DFT (r2SCAN) predicts that P6_3mc ZnO with a substitutional Ge_Zn concentration of 5.9×10²⁰ cm⁻³ (1.39% of Zn sites) (periodic neutral impurities, r2SCAN lattice of the undoped host, spin-orbit coupling neglected) (remark: not checked against measurements) has a number of conduction electrons per impurity atom of 2.

harmonic transition-state theory on RPBE//rev-vdW-DF2 gives the surface step cyclo[CH(SiH)CHCHCHCH]* → (Cp)* + SiH* on the Ru/Si-terminated CsCl-type RuSi(110) surface (remark: the saddle has no imaginary mode on a rigid slab) a log10(k_1/s⁻¹), forward step, T = 200 °C of 5.4, a log10(k_1/s⁻¹), forward step, T = 300 °C of 6.8, a log10(k_1/s⁻¹), forward step, T = 400 °C of 7.7 and a log10 of the reverse reaction rate per site in s⁻¹ at unit coverages and 300 °C of 10.5.

r2SCAN-D4/SMD//B3LYP-D4 predicts that the Zr(OH)3(OZr(OH)3) → Zr(OH)3(OS(O)2(OH)) step in water (H2SO4 consumed, Zr(OH)4 produced) (in pure water, 1 M undissociated molecules, continuum solvation only) (remark: checked against only a few measurements) has a Gibbs free energy change for the reaction at 25 °C of -27.6 kJ mol⁻¹.

PBEsol ΔSCF on r2SCAN+rVV10 geometries predicts that a C atom (bonded to H, N and 2 C; one of 2 alike) of intact adsorbed SiH3(NiPr2) on clean TiN(100) surface (adsorption density 0.86 nm⁻²) (remark: its lab check passed, but had no case like this; the hole is probably overscreened in this small cell) has a C 1s binding energy (referenced to the Fermi level, calibrated to one measured line) of 286.66 eV.

B2GP-PLYP-D3(BJ)//ωB97X-D3(BJ) predicts that gaseous Mo(allyl)2⁻ (quartet, anion of: bis(allyl)molybdenum) (remark: a ground state's spin is unsure) has a doublet-state electronic energy with respect to the quartet state of -0.05 eV.

DFT (r2SCAN) gives a Ga atom (neighbours O at 1.81, 1.86 and 1.87 Å; nearest metal Ga at 2.88 Å; 1.53 Å from the defect) with the most spin in its sphere at an O vacancy (charge +1; the missing O was bonded to 2 Ga and 1 Zn; nearest metals Ga at 1.5 Å, Ga at 1.8 Å, Zn at 2.0 Å, In at 3.2 Å and Zn at 3.2 Å) in amorphous In-Ga-Zn oxide (In:Ga:Zn = 1:1:2) (remark: a learned potential made the glass; the structure isn't a minimum in HSE06; this form is never the stable one in HSE06) a site-projected s spin magnetisation (PAW sphere) of 0.062 electrons, a p component of the local spin magnetization in the PAW sphere of 0.102 electrons and a n_d↑ − n_d↓ in the atom's PAW sphere of 0.010 electrons.

rev-vdW-DF2//r2SCAN+rVV10 gives the ligand transfer F* + AlCl2(CH3) → Cl* + AlFCl(CH3), which hands Cl to a top Si atom (originally bonded to 3 O and 1 F) on α-cristobalite SiO2(101) with 4.9 F per nm² (1.63 nm² cell) (remark: not checked against measurements) an adsorption energy of the unreacted molecule (negative = exothermic) of -0.52 eV, a ΔE_r from isolated reactants to desorbed products of 0.22 eV, a reaction energy before product desorption, relative to the separated reactants of 0.15 eV and a desorption energy (E_des) of the gas-phase product of 0.08 eV.

HSE06-D3(BJ)//r2SCAN+rVV10 with a ωB97M-V cluster correction gives the reaction SiH2Cl2(g) → SiH2Cl* + Cl* (dissociative adsorption) at the two atoms of one dimer (bare Ge and bare Ge) on H-terminated Si0.5Ge0.5(001)-(2×1) apart from the reaction site, pseudomorphically strained to Si (−2.0%) (2.36 nm² surface cell) (remark: r2SCAN+rVV10 missed its lab check on barriers; one random arrangement of the alloy) an activation energy from the adsorbed state of 0.57 eV, a transition state energy with respect to the isolated reactants of -0.01 eV, a reverse barrier height E_b,rev of 1.67 eV and an overall reaction barrier, maximum energy rise from any state to a subsequent state of 0.57 eV.

r2SCAN-D4//ωB97X-D3(BJ) predicts that the gas-phase dissociative electron attachment e⁻ + SnH3(OMe) → SnH3⁻ + OCH3 (remark: not checked against measurements) has a 0 K thermochemical threshold energy of 1.18 eV.

r2SCAN molecular dynamics gives the recoil ejection of F from the surface of initially bare W(110), then modified (added F: 4.7 per nm²) (kick along the outward normal to the F atom, which has 2 F-W bonds to the surface and is outermost, 0.85 nm² cell at 0 K, one trajectory after a recoil of 5.708 eV) (remark: may be off, as the trajectory didn't conserve energy well) a peak restoring force on F of 3.04 eV/Å, a F rise at F_max of 0.62 Å, an ejection angle from the surface normal as the F clears the surface of 3 degrees, a lateral KE of the ejected F as it comes clear of 0.00 eV, a lattice kinetic energy as the departing F atom clears the slab of 0.13 eV and a maximum atomic displacement in the slab as the F atom clears the surface of 0.08 Å.

r2SCAN+rVV10 gives a substrate-free ZrO2 film 8 cation layers thick, cut parallel to the (112) plane of the tetragonal P42/nmc crystal (orientation given for a 3.6 × 3.6 × 5.2 Å bulk cell, each surface carrying 1 adsorbed H2O per 37 Å²) (remark: the same calculation in HSE06 missed its lab check; it may have no barrier to the lower form; sensitive to the arrangement of H; only metastable; the k-mesh can miss a band edge) an ionization energy from the bulk VBM averaged over both surfaces of 7.67 eV.

DFT (r2SCAN) predicts that an O atom (of a hydroxyl; neighbours Zn at 1.97 Å (which has 5 O), In at 2.25 Å (6 O); H at 0.983 Å; 0.98 Å from the defect) at interstitial H (charge +1; as a hydroxyl; nearest metals Ga at 2.3 Å, Zn at 2.5 Å, In at 2.5 Å, Ga at 2.6 Å and Zn at 2.9 Å) in amorphous In-Ga-Zn oxide (In:Ga:Zn = 2:1:2) (remark: such values missed their lab check; a learned potential made the glass) has a C_Q (e²qQ/h) of ¹⁷O of -4.76 MHz and an EFG tensor asymmetry of 0.49.

DFT (r2SCAN) gives layered hexagonal GaN co-doped with 25 cat% Mg and 25 cat% Hf, held flat (fully relaxed, single Ga24Mg12Hf12N48 SQS) (remark: not checked against measurements) a ΔE relative to wurtzite of 126.4 meV per formula unit.

optB88-vdW//rev-vdW-DF2 predicts that the reaction MoH2(EtCp)2(g) + 4 CH3CH2OH(g) → Mo(s) + 4 CH3CHO(g) + 7 C2H4(g) (remark: this method missed its lab check, putting depositions too far uphill) has a ΔE_elec of reaction of 5.63 eV, a ΔG at 200 °C with each gas at 1 bar of 0.02 eV, a ΔG at 300 °C with each gas at 1 bar of -1.01 eV and a ΔG at 400 °C with each gas at 1 bar of -2.03 eV.

HSE06 on r2SCAN geometries predicts that an O atom (bonded to 2 Ga and 2 Zn; 3.76 Å from the defect) at an O vacancy (charge +2; the missing O was bonded to 2 In and 1 Ga; nearest metals In at 2.5 Å, In at 2.6 Å, Ga at 2.6 Å, Ga at 3.2 Å and Zn at 3.2 Å) in amorphous InGaZnO4 cooled from the melt at 3 K/ps (remark: such values missed their lab check; a learned potential made the glass) has a C_Q (e²qQ/h) of ¹⁷O of 3.65 MHz.

LAK gives LuAgSn in P63mc (r2SCAN structure) a ballistic-limit conductance per cross-sectional area, current crossing the (0001) plane of 0.0861 ×10¹⁵ S/m², a ballistic-limit conductance per cross-sectional area, current crossing the (10-10) plane of 0.139 ×10¹⁵ S/m², a ballistic-limit conductance per cross-sectional area, current crossing the (11-20) plane of 0.142 ×10¹⁵ S/m² and a ballistic-limit conductance per cross-sectional area, current crossing the (10-11) plane of 0.130 ×10¹⁵ S/m².